Calculated properties

crystal & symmetry & system & theory & remark & result \\
\hline
zinc-blende SiGe & - & (110) surface plane, H-passivated thin film, t = 9.8 Å & HSEsol & - & calculated minimum direct band gap 1.652 eV \\
CsRb$_{7}$O$_{4}$ & #160 & - & DFT (PBEsol) & - & calculated density 3.599 g/cm3; mean nearest-neighbour distance 2.736 Å; cell length a 8.373 Å; c lattice constant 18.12 Å; average nearest-neighbor distance around Cs (CN = 3) 2.813 Å; average nearest-neighbor distance around Rb (CN = 3) 2.736 Å \\
Zn$_{4}$SSe$_{3}$ & #160 & (11$\bar{2}$0) surface plane, 3.9 Å thick & DFT (PBEsol) & - & electron affinity 3.32 eV \\
Sc2Pt3Si2 & Pbam & (010) surface, 8.7 Å film & MACE-MPA-0 (machine-learned potential) & - & surface energy per unit area 1.54 J m-2 \\
NiTi2 & Fm-3m & neutral Ti-on-Ni antisite, 24-atom cell, Ti-rich & AM05 & doubtful: it includes the strain energy of another functional's geometry & formation energy E$_{f}$ 2.74 eV \\
Ag & Fm-3m & - & SCC-DFTB (tight binding) & - & density of states N(E) averaged over approximately E$_{F}$ ± 0.2 eV 0.338 states/eV per atom; Fermi velocity averaged over the Fermi surface 11.65 10⁵ m/s \\
MoSi$_{2}$C$_{3}$ & #44 & (010) surface plane, 14.4 Å thick & DFT (PBEsol) & - & density of states N(E) averaged over approximately E$_{F}$ ± 0.2 eV 0.389 states/eV per atom \\
Sr$_{4}$Ti$_{2}$TaNbO$_{12}$ & #139 & - & DFT (PBEsol) & - & calculated density 6.075 g/cm3; mean nearest-neighbour distance 2.123 Å; cell length a 5.609 Å; c lattice constant 15.85 Å; average nearest-neighbor distance around Nb (CN = 6) 1.988 Å; average nearest-neighbor distance around Ta (CN = 6) 1.981 Å \\